tetragonal ZrOS [P4/nmm], +1.5% equibiaxial strain in (001) by HSE06@PBE → computed band gap 2.00 eV
Mg$_{2}$ZrGeO$_{6}$ [R3] by LAK → computed band gap 4.66 eV
Hf$_{2}$Zr$_{2}$S$_{3}$Se$_{5}$ [P3m1], +3% equibiaxial strain in (0001) by PW91 → computed band gap 0.46 eV
KMgSb (potassium magnesium antimonide) [P4/nmm] by HSE06@PBE → computed band gap 1.84 eV
In$_{4}$PAs$_{2}$Sb [Amm2] by DFT-PBEsol → computed band gap 0.00 eV
SnGeSSe [Pmc2$_{1}$] by DFT-HSE06 → computed band gap 1.31 eV
low cristobalite (SiO$_{2}$), +1% uniaxial deformation along [110] by PBE0@PBE → computed band gap 8.00 eV; vs experimental value: unstrained SiO2 (phase not stated): band gap = 9.0 eV (300 K)
PbSnZr2O6 [P4/mmm] by HSE06@PBE → computed band gap 3.11 eV
SnSi$_{2}$Ge$_{3}$ [I$\bar{4}$m2] by DFT-HSE06 → computed band gap 0.78 eV
VRuO$_{4}$ (vanadium ruthenium oxide) [Cmmm], +2.4% uniaxial deformation along [001], cell otherwise fixed by vdW-DF-cx → computed band gap 0.00 eV
PbSe (lead selenide) [Cmcm], fixed PbS cell by DFT (LDA) → computed band gap 0.26 eV; vs experimental value: unstrained PbSe (phase not stated): band gap = 0.26 eV (300 K, thermal band gap)
W2PtS4Se2 [Cm] by HSE06@PBE → computed band gap 0.81 eV
KYHf$_{2}$O$_{6}$ (potassium yttrium hafnium oxide) [Amm2] by HSEsol → computed band gap 5.47 eV
Sn$_{2}$SiGe$_{3}$ [P3m1], (0001) biaxial strain, ε$_{∥}$ = +2%, ε$_{⊥}$ = 0 by DFT-PBEsol → computed band gap 0.00 eV
InAlO3 [R3c], +4.5% biaxial strain in the (0001) plane by PW91 → computed band gap 1.73 eV
ferroelectric orthorhombic HfO$_{2}$ by HSE06@PBE → computed band gap 6.30 eV; vs experimental value: HfO2 (phase not stated): band gap = 5.68 eV (approximate value)